First-principles data

Calculations on the Mo/o-Hf0.5Zr0.5O2/Mo stack in short circuit ((001)-oriented Pca2_1 film, (110)-oriented metal) (8 cation planes thick, ordered alloy, bcc Mo strained to fit the film, abrupt single-domain model, polarization counted from cubic fluorite, with 1/2 O added and 1/2 H added for each outermost cation at its top interface) with RPBE on r²SCAN+rVV10 geometries (remark: not checked against measurements; such voltages were far off in lab checks, mostly with the wrong sign) yield a built-in voltage (top electron barrier minus bottom, at zero displacement field) of 0.14 V. Calculations on the band of the antisymmetric Si-O stretch of OH bonded to Si (mixed with the bend of OH bonded to Si; motion of the slab's own bonds; one mode per cell) at the reacting site after the step O-H* + SiMe3Cl → O-SiMe3* + HCl on amorphous SiO2 with a surface OH density of 4.1 nm⁻² (computational cell 1.5 nm² in area) with rev-vdW-DF2 (remark: such values missed their lab check in r2SCAN+rVV10; one small patch, and a learned potential made the glass; the product may have lower forms) yield a harmonic wavenumber of 1018 cm-1. With RPBE on rescaled r²SCAN geometries, we obtain for cleavage through a sheet of interstitial H in the (111) plane of Rh (Fm-3m) (4.0 H per nm² or 1 per 4 primitive cells of the plane, neutral cell, cut between atomic planes 2.19 Å apart) (remark: not checked against measurements; may be of another magnetic state) a relaxed work of separation (both faces together) of 3.19 J/m². Calculations on substitutional lanthanum on the boron site in zinc-blende boron monophosphide (#216) with hybrid DFT (HSE06) yield a distance from the La atom to its nearest neighbour, P (charge +1) of 2.51 Å, a displacement of the La atom from the lattice site (charge +1) of 0.82 Å, a distance from the La atom to its nearest neighbour, P (charge 0) of 2.55 Å and a displacement of the La atom from the lattice site (charge 0) of 0.82 Å. With r²SCAN ΔSCF, we obtain for an O atom (neighbours Ga at 1.81 Å (which has 4 O), In at 2.06 Å (6 O), In at 2.10 Å (5 O)) in amorphous InGaZnO4 (defect-free, quenched sample 8) (remark: not checked against measurements; a learned potential made the glass) a core-level O 1s binding-energy shift (relative to its element's mean in the defect-free film) of -0.27 eV. With TASK on r²SCAN geometries, we obtain for β-Ga2O3 (space group C2/m) doped with 1.6×10²¹ cm⁻³ Br (2.78% substitution on the O sublattice) (periodic array of neutral dopants, site beside 3 Ga (1 of them tetrahedral), at the undoped r2SCAN lattice, no spin-orbit coupling) (remark: not checked against measurements; forms that distort the whole host were lower) a dopant scattering potential for electrons (rms matrix element times cell volume, between states 0.67 Å⁻¹ apart and 1.21 eV from the band edge) of 69 eV Å³. With r²SCAN+rVV10, we obtain for the reaction MoOF4 → MoOF3* + F* on m-ZrO2(-111) hydroxylated with 4.5 bridging OH nm⁻² (1.33 nm² of surface per supercell) a Bader charge of the reacting Zr atom at the transition state of 2.71 e, a Bader charge of the reacting O atom at the transition state of -1.19 e, a Bader charge of the reacting Mo atom at the transition state of 3.00 e and a Bader charge of the reacting F atom at the transition state of -0.73 e. With r²SCAN molecular dynamics, we obtain for the recoil ejection of SiCl from the surface of Cl-Si(111) with one Si-Cl bond on each topmost Si atom (kick 25° from the outward normal at a random open azimuth to the group SiCl as a whole, which has 3 Si-Si bonds to the surface and whose Si lies 2.06 Å below the highest atom, 1.15 nm² cell at 0 K, one trajectory after a recoil of 9.819 eV) a gain in potential energy (at 115.02 fs) of 6.48 eV, a gain in potential energy (at 142.56 fs) of 6.88 eV, a gain in potential energy (at 176.41 fs) of 6.98 eV and a gain in potential energy (at 214.72 fs) of 6.92 eV. With DFT (r2SCAN), we obtain for an O atom (bonded to 2 Ga and 2 Zn; 3.46 Å from the defect) at an O vacancy holding one H (charge -1; as H on metal; the missing O was bonded to 1 In, 2 Ga and 1 Zn; nearest metals Zn at 1.5 Å, Ga at 1.8 Å, Ga at 2.1 Å, Zn at 2.6 Å and In at 3.6 Å) in amorphous oxide with a metal composition of In:Ga:Zn = 2:3:1 (remark: not checked against measurements; a learned potential made the glass; metals trap two of the electrons, and in HSE06 such forms are almost never as stable as charge +1; without the cell's charged background, about 0.2 eV higher per unit of positive charge; with the core hole its sign may differ) an initial-state O 1s binding-energy shift (relative to its element's mean in the defect-free film) of -0.01 eV and an initial-state O 1s binding-energy shift (relative to the same atom without the defect) of 0.11 eV. Calculations on CHCC adsorbed on N-terminated ε-TaN(10-11) with r²SCAN+rVV10//rev-vdW-DF2 (remark: the same calculation in rev-vdW-DF2 missed its lab check) yield a formation energy (against CH4(g) and H2(g)) of 3.73 eV. With LAK on r²SCAN geometries, we obtain for an O atom (bonded to 3 In at 2.03 to 2.18 Å) in amorphous In2O3 (defect-free, quenched sample 2) (remark: such values missed their lab check; a learned potential made the glass) a quadrupole coupling C_Q of ¹⁷O of 5.61 MHz. Calculations on the reaction Ga* + Al(CH3)3(g) → [1 Al in Ga's place]* + Ga(CH3)3(g) at a top Ga atom (originally bonded to 3 O) on bare (010) face of beta-phase Ga2O3 (periodic surface cell, 1.37 nm² in area) with HSE06-D3(BJ)//r²SCAN+rVV10 (remark: not checked against measurements; the surface is metastable, as it has a lower form) yield a reaction energy of the conversion of -2.40 eV. With transition-state theory on r²SCAN+rVV10, we obtain for RuO4 adsorbed on a full inhibitor layer of thiophene (bound by thiophene → C4H4S*; 2.5 per nm²), less one molecule per cell, on bare ruthenium(0001) (A = 1.57 nm², P = 10 Pa) (remark: not checked against measurements; with estimated vibrations) a log10 of the equilibrium fractional coverage by the intact molecule, ignoring reactions (250 °C) of 0.0. With rev-vdW-DF2, we obtain for Et2O adsorbed on bare Cu(111) (coverage 1.14 per nm², intact) (remark: the same calculation in r2SCAN+rVV10 missed its lab check) an adsorption energy (negative if bound) of -0.52 eV. Calculations on a defect pair of a vacancy and interstitial hydrogen in diamond (carbon) (charge -1, spin 1, about C3v symmetry, nucleus: C with 4 C at 1.50 to 1.55 Å, 1.5 Å from the atom with the most spin, mean of 6 alike) with hybrid DFT (HSE06) yield an isotropic ¹³C hyperfine coupling a of -6.55 MHz, an axial ¹³C hyperfine coupling b (A∥ = a + 2b) of 1.07 MHz, a net spin on the atom (in its Voronoi cell) of 0.004 electrons, a net s spin on the atom (in its PAW sphere) of -0.002 electrons and a net p spin on the atom (in its PAW sphere) of -0.007 electrons. With r²SCAN+SOC + Boltzmann transport with a constant mean free path, we obtain for TaNiB2 (Pnma) (r2SCAN structure, axes b < a < c) (remark: not checked against measurements) a transverse orbital magnetoresistance Δρ/ρ (averaged over three axes, with field times mean free path at 100 T nm) of 2.5 %, a transverse orbital magnetoresistance Δρ/ρ (averaged over three axes, with field times mean free path at 1000 T nm) of 53 %, a longitudinal orbital magnetoresistance Δρ/ρ (averaged over three axes, with field times mean free path at 100 T nm) of 0.47 % and a longitudinal orbital magnetoresistance Δρ/ρ (averaged over three axes, with field times mean free path at 1000 T nm) of 8.8 %.